Computed values

hexagonal B2CaLaNi6Pt2 in P6/mmm, No. 191
functional: BLYP
remark: doubtful: the average over energy may be far from the value at the Fermi level itself, and can even change the other way
near-Fermi-level density of states (DOS, window half-width ≈ 0.4 eV): 0.414 states/eV per atom